According to HSE06 hybrid DFT, Br2Mo3Se2 (P-1, #2) has a calculated least direct gap of 2.12 eV.